Computed values

Compound	Case	Functional	Remark	Result
all-amorphous Al2O3-on-In3GaZn2O8 stack	In atom (bonded to 5 O at 2.04 to 2.48 Å; 4.1 Å from the defect's centre; 1.1 Å into the amorphous In3GaZn2O8 from the interface) at an O vacancy with added H (charge +3; 1.2 Å into the amorphous In3GaZn2O8 from the interface) in a stack	HSE06 ΔSCF	atoms' shifts narrowly missed their lab check; one small model of the interface; includes a wider rearrangement of the stack; atoms move off their sites; the passivant doesn't stay bonded at the defect	change in the same atom's In 3d binding energy on introducing the defect 1.01 eV
hexagonal lanthanum oxide	complex formed by F on the O site and Zr on the La site, charge state +1, total spin 1/2, O site with CN = 6 (avg. O–La 2.73 Å), point group ≈ C1	PBEsol on HSE06 geometries	-	net unpaired spin on all fluorine atoms combined 0.00 electrons; net unpaired spin on all lanthanum atoms combined 0.34 electrons; net unpaired spin on all oxygen atoms combined 0.41 electrons; net unpaired spin on all zirconium atoms combined 0.25 electrons